r2SCAN+U predicts that Co2Ti3Sb(PO4)6 in P1 has an electrons per atom (filled shells, Co 3d) of 7.1, a band centre from the valence band top (filled shells, Co 3d) of -4.83 eV, an electrons per atom (filled shells, Ti 3d) of 1.9, a band centre from the valence band top (filled shells, Ti 3d) of -5.61 eV, an electrons per atom (filled shells, Sb 5s) of 1.8 and a band centre from the valence band top (filled shells, Sb 5s) of -6.96 eV. r2SCAN+U predicts that the strontium cobalt oxide Sr2CoO4 in C2/m has an electrons per atom (filled shells, Co 3d) of 6.8, a band centre from the Fermi level (filled shells, Co 3d) of -5.43 eV, an electrons per atom (filled shells, O 2p) of 5.1 and a band centre from the Fermi level (filled shells, O 2p) of -2.58 eV. r2SCAN meta-GGA gives Zr3Mn2Pd intermetallic in P4/mmm an electrons per atom (filled shells, Zr 4d) of 3.2, a band centre from the Fermi level (filled shells, Zr 4d) of -1.94 eV, an electrons per atom (filled shells, Mn 3d) of 5.6, a band centre from the Fermi level (filled shells, Mn 3d) of -2.77 eV, an electrons per atom (filled shells, Pd 4d) of 9.2 and a band centre from the Fermi level (filled shells, Pd 4d) of -3.70 eV. r2SCAN+rVV10 predicts that the lanthanum yttrium telluride La3YTe6 in Pnnm has an electrons per atom (filled shells, La 5d) of 1.9, an electrons per atom (filled shells, La 4f) of 0.2, a band centre from the valence band top (filled shells, La 4f) of -1.61 eV, an electrons per atom (filled shells, Y 4d) of 1.9, an electrons per atom (filled shells, Te 5s) of 1.7 and a band centre from the valence band top (filled shells, Te 5s) of -10.68 eV. r2SCAN+rVV10 gives the strontium silver nitride Sr3AgN in Pm-3m an electrons per atom (filled shells, Ag 4d) of 9.9, a band centre from the Fermi level (filled shells, Ag 4d) of -4.70 eV, an electrons per atom (filled shells, N 2p) of 4.9 and a band centre from the Fermi level (filled shells, N 2p) of -1.62 eV. r2SCAN meta-GGA predicts that YSc2Ru2 intermetallic in P4/mbm has an electrons per atom (filled shells, Y 4d) of 2.1, a band centre from the Fermi level (filled shells, Y 4d) of -2.04 eV, an electrons per atom (filled shells, Sc 3d) of 1.7, a band centre from the Fermi level (filled shells, Sc 3d) of -2.02 eV, an electrons per atom (filled shells, Ru 4d) of 7.6 and a band centre from the Fermi level (filled shells, Ru 4d) of -1.88 eV. r2SCAN+rVV10 gives BiCmBr6 in C2 an electrons per atom (filled shells, Bi 6s) of 2.0, a band centre from the valence band top (filled shells, Bi 6s) of -9.22 eV, an electrons per atom (filled shells, Bi 6p) of 2.0, an electrons per atom (filled shells, Cm 6d) of 1.7, an electrons per atom (filled shells, Cm 5f) of 7.1 and a band centre from the valence band top (filled shells, Cm 5f) of -1.92 eV. r2SCAN+rVV10 gives Bi4F2OSr8 in I4/mmm an electrons per atom (filled shells, F 2p) of 5.8 and a band centre from the valence band top (filled shells, F 2p) of -7.19 eV. r2SCAN meta-GGA gives ZrAgAu6 intermetallic in C2/m an electrons per atom (filled shells, Zr 4d) of 3.1, a band centre from the Fermi level (filled shells, Zr 4d) of -3.14 eV, an electrons per atom (filled shells, Ag 4d) of 9.9, a band centre from the Fermi level (filled shells, Ag 4d) of -4.48 eV, an electrons per atom (filled shells, Au 5d) of 9.7 and a band centre from the Fermi level (filled shells, Au 5d) of -4.66 eV. r2SCAN meta-GGA gives Ti6RuAl intermetallic in C2/m an electrons per atom (filled shells, Ti 3d) of 2.9, a band centre from the Fermi level (filled shells, Ti 3d) of -1.44 eV, an electrons per atom (filled shells, Ru 4d) of 7.4, a band centre from the Fermi level (filled shells, Ru 4d) of -3.04 eV, an electrons per atom (filled shells, Al 3p) of 2.6 and a band centre from the Fermi level (filled shells, Al 3p) of -2.80 eV. r2SCAN+U predicts that the rubidium strontium plutonium oxide Rb3SrPu2O9 in Cm has an electrons per atom (filled shells, Rb 4p) of 5.9, a band centre from the valence band top (filled shells, Rb 4p) of -9.55 eV, an electrons per atom (filled shells, Pu 6d) of 1.7, a band centre from the valence band top (filled shells, Pu 6d) of -3.56 eV, an electrons per atom (filled shells, Pu 5f) of 4.7 and a band centre from the valence band top (filled shells, Pu 5f) of -2.38 eV. r2SCAN+rVV10 predicts that C12H12CoN4O4 in C2/c has an electrons per atom (filled shells, Co 3d) of 7.2, a band centre from the valence band top (filled shells, Co 3d) of -1.90 eV, an electrons per atom (filled shells, C 2p) of 2.5, a band centre from the valence band top (filled shells, C 2p) of -5.83 eV, an electrons per atom (filled shells, O 2p) of 4.7 and a band centre from the valence band top (filled shells, O 2p) of -4.82 eV. r2SCAN+rVV10 predicts that ClINbSe2 in P-1 has an electrons per atom (filled shells, Nb 4d) of 4.0, an electrons per atom (filled shells, Se 4p) of 4.1, a band centre from the valence band top (filled shells, Se 4p) of -3.64 eV, an electrons per atom (filled shells, I 5p) of 5.2, a band centre from the valence band top (filled shells, I 5p) of -2.34 eV and an electrons per atom (filled shells, Cl 3p) of 5.4. r2SCAN meta-GGA predicts that La6Mg23 intermetallic in Fm-3m has an electrons per atom (filled shells, La 5d) of 2.8, a band centre from the Fermi level (filled shells, La 5d) of -1.09 eV, an electrons per atom (filled shells, La 4f) of 0.1 and a band centre from the Fermi level (filled shells, La 4f) of -0.71 eV. r2SCAN meta-GGA gives ScMgNi2 intermetallic in P4/mmm an electrons per atom (filled shells, Sc 3d) of 2.0, a band centre from the Fermi level (filled shells, Sc 3d) of -2.22 eV, an electrons per atom (filled shells, Ni 3d) of 9.0 and a band centre from the Fermi level (filled shells, Ni 3d) of -1.89 eV. r2SCAN meta-GGA predicts that the lanthanum platinum germanide LaPt2Ge in Pnma has an electrons per atom (filled shells, La 5d) of 2.1, a band centre from the Fermi level (filled shells, La 5d) of -3.31 eV, an electrons per atom (filled shells, La 4f) of 0.2, a band centre from the Fermi level (filled shells, La 4f) of -2.60 eV, an electrons per atom (filled shells, Pt 5d) of 9.0 and a band centre from the Fermi level (filled shells, Pt 5d) of -3.57 eV. r2SCAN meta-GGA predicts that NbMn4Pt in F-43m has an electrons per atom (filled shells, Nb 4d) of 4.4, a band centre from the Fermi level (filled shells, Nb 4d) of -2.40 eV, an electrons per atom (filled shells, Mn 3d) of 5.8, a band centre from the Fermi level (filled shells, Mn 3d) of -2.55 eV, an electrons per atom (filled shells, Pt 5d) of 8.9 and a band centre from the Fermi level (filled shells, Pt 5d) of -3.77 eV. r2SCAN meta-GGA gives half-Heusler PdSbSc in F-43m an electrons per atom (filled shells, Sc 3d) of 1.8, a band centre from the valence band top (filled shells, Sc 3d) of -2.58 eV, an electrons per atom (filled shells, Pd 4d) of 9.3, a band centre from the valence band top (filled shells, Pd 4d) of -4.16 eV, an electrons per atom (filled shells, Sb 5s) of 1.6 and a band centre from the valence band top (filled shells, Sb 5s) of -10.24 eV. r2SCAN meta-GGA predicts that the zirconium tungsten antimonide Zr10WSb5 in I422 has an electrons per atom (filled shells, Zr 4d) of 3.2, a band centre from the Fermi level (filled shells, Zr 4d) of -1.76 eV, an electrons per atom (filled shells, W 5d) of 5.0, a band centre from the Fermi level (filled shells, W 5d) of -2.01 eV, an electrons per atom (filled shells, Sb 5s) of 1.5 and a band centre from the Fermi level (filled shells, Sb 5s) of -10.27 eV. r2SCAN meta-GGA predicts that Zr6IrZn3 intermetallic in P2_1/m has an electrons per atom (filled shells, Zr 4d) of 3.3, a band centre from the Fermi level (filled shells, Zr 4d) of -1.76 eV, an electrons per atom (filled shells, Ir 5d) of 7.9, a band centre from the Fermi level (filled shells, Ir 5d) of -3.50 eV, an electrons per atom (filled shells, Zn 3d) of 9.9 and a band centre from the Fermi level (filled shells, Zn 3d) of -7.20 eV. r2SCAN+U+rVV10 predicts that GeO3Ti in I4/m has an electrons per atom (filled shells, Ti 3d) of 1.9, a band centre from the valence band top (filled shells, Ti 3d) of -4.01 eV, an electrons per atom (filled shells, Ge 4s) of 1.6, a band centre from the valence band top (filled shells, Ge 4s) of -4.55 eV, an electrons per atom (filled shells, Ge 4p) of 1.1 and a band centre from the valence band top (filled shells, Ge 4p) of -3.08 eV. r2SCAN meta-GGA predicts that AsBa2Pd6Si in R-3m has an electrons per atom (filled shells, Ba 5p) of 6.0, a band centre from the Fermi level (filled shells, Ba 5p) of -13.78 eV, an electrons per atom (filled shells, Pd 4d) of 9.4, a band centre from the Fermi level (filled shells, Pd 4d) of -3.05 eV, an electrons per atom (filled shells, Si 3p) of 3.0 and a band centre from the Fermi level (filled shells, Si 3p) of -3.58 eV. r2SCAN+U predicts that VOF2 in P2 has an electrons per atom (filled shells, V 3d) of 2.9, a band centre from the valence band top (filled shells, V 3d) of -3.25 eV, an electrons per atom (filled shells, O 2p) of 4.6, a band centre from the valence band top (filled shells, O 2p) of -3.18 eV, an electrons per atom (filled shells, F 2p) of 5.6 and a band centre from the valence band top (filled shells, F 2p) of -4.68 eV. r2SCAN meta-GGA predicts that the bismuth titanium niobium oxide BiTiNbO6 in P-31c has an electrons per atom (filled shells, Nb 4d) of 2.5, a band centre from the valence band top (filled shells, Nb 4d) of -4.84 eV, an electrons per atom (filled shells, O 2p) of 4.9 and a band centre from the valence band top (filled shells, O 2p) of -3.46 eV. r2SCAN+U gives ClCuDyO6Te2 in P2_1/c an electrons per atom (filled shells, Te 5p) of 1.9, a band centre from the valence band top (filled shells, Te 5p) of -4.22 eV, an electrons per atom (filled shells, Cl 3p) of 5.7, a band centre from the valence band top (filled shells, Cl 3p) of -0.98 eV, an electrons per atom (filled shells, O 2p) of 5.0 and a band centre from the valence band top (filled shells, O 2p) of -2.79 eV. r2SCAN meta-GGA predicts that B15Bi2K7O30Sr in R32 has an electrons per atom (filled shells, K 3p) of 6.0, a band centre from the valence band top (filled shells, K 3p) of -12.60 eV, an electrons per atom (filled shells, Bi 6s) of 1.8, a band centre from the valence band top (filled shells, Bi 6s) of -8.08 eV, an electrons per atom (filled shells, Bi 6p) of 1.2 and a band centre from the valence band top (filled shells, Bi 6p) of -4.57 eV. r2SCAN meta-GGA gives Ca12Al14O33 in I-4 an electrons per atom (filled shells, Al 3p) of 0.7, a band centre from the valence band top (filled shells, Al 3p) of -4.66 eV, an electrons per atom (filled shells, O 2p) of 5.3 and a band centre from the valence band top (filled shells, O 2p) of -3.61 eV. r2SCAN meta-GGA gives RhPtZn6 intermetallic in Fmmm an electrons per atom (filled shells, Rh 4d) of 8.8, a band centre from the Fermi level (filled shells, Rh 4d) of -2.31 eV, an electrons per atom (filled shells, Pt 5d) of 9.3, a band centre from the Fermi level (filled shells, Pt 5d) of -3.64 eV, an electrons per atom (filled shells, Zn 3d) of 10 and a band centre from the Fermi level (filled shells, Zn 3d) of -7.68 eV. r2SCAN+U+rVV10 gives Ag2CoBr4 in I-42m an electrons per atom (filled shells, Ag 4d) of 9.9, a band centre from the valence band top (filled shells, Ag 4d) of -2.10 eV, an electrons per atom (filled shells, Co 3d) of 7.3, a band centre from the valence band top (filled shells, Co 3d) of -3.75 eV, an electrons per atom (filled shells, Br 4p) of 5.5 and a band centre from the valence band top (filled shells, Br 4p) of -2.39 eV. r2SCAN meta-GGA predicts that V2Mo8Al intermetallic in C2/m has an electrons per atom (filled shells, V 3d) of 3.8, a band centre from the Fermi level (filled shells, V 3d) of -1.77 eV, an electrons per atom (filled shells, Mo 4d) of 5.3, a band centre from the Fermi level (filled shells, Mo 4d) of -2.50 eV, an electrons per atom (filled shells, Al 3p) of 2.2 and a band centre from the Fermi level (filled shells, Al 3p) of -3.13 eV. r2SCAN+U gives CrFe2O12P3 in R-3c an electrons per atom (filled shells, Fe 3d) of 5.6, a band centre from the valence band top (filled shells, Fe 3d) of -5.49 eV, an electrons per atom (filled shells, Cr 3d) of 4.0, a band centre from the valence band top (filled shells, Cr 3d) of -2.37 eV, an electrons per atom (filled shells, P 3p) of 1.0 and a band centre from the valence band top (filled shells, P 3p) of -5.21 eV. r2SCAN meta-GGA predicts that Sr4LaZn5 intermetallic in P4/mmm has an electrons per atom (filled shells, La 5d) of 2.9, a band centre from the Fermi level (filled shells, La 5d) of -1.51 eV, an electrons per atom (filled shells, La 4f) of 0.2, a band centre from the Fermi level (filled shells, La 4f) of -0.84 eV, an electrons per atom (filled shells, Zn 3d) of 10 and a band centre from the Fermi level (filled shells, Zn 3d) of -7.19 eV.